Computed values

[PET-OMAD-S (machine-learned potential)] Ca6AuAl (space group #12): softest optical mode frequency at q = 0 (negative if unstable) = -35.57 1/cm
[GFN1-xTB (tight binding)] ordered AlP0.5As0.5 (space group #115), at the lattice parameters of Ga2PAs: softest optical mode frequency at q = 0 (negative if unstable) = 100.7 1/cm